Calculated properties

1. MgHfN₂ (space group #166), (101̄0) facet, 5.5 Å film: DFT-PBEsol specific surface energy 3.43 J/m2
2. Pt₃Ag₂ (space group #164), Ir_Pt defect (next to 3 Ag and 9 Pt), 1 in 21: DFT-r2SCAN unit-cell edge length a 2.768 Å, cell parameter along the c axis 11.95 Å, average nearest-neighbor distance at the 12-coordinate dopant site 2.810 Å, relative change in volume per atom -0.143 %
3. Ti₂W (space group #139), (110) facet, 11.3 Å film: DFT-HSE06 electronic density of states near the Fermi level (within about 0.2 eV) 0.995 states/eV per atom
4. Mo₃N₂ (space group #167): DFT-HSE06 (remark: doubtful: it includes the strain energy of another functional's geometry) formation energy per atom -0.25 eV/atom